With r²SCAN+U+rVV10, we obtain for RbNiWCl6 (P312) a formation energy of -1.3 eV/atom.

Calculations on WFeP₂ (No. 11) with r2SCAN yield a formation energy of -0.4 eV/atom.

With r²SCAN+rVV10, we obtain for RbHgS (No. 15) a formation energy of -0.7 eV/atom.

Calculations on Cs₂LiTlF₆ (No. 225) with HSEsol yield a formation energy of -2.6 eV/atom.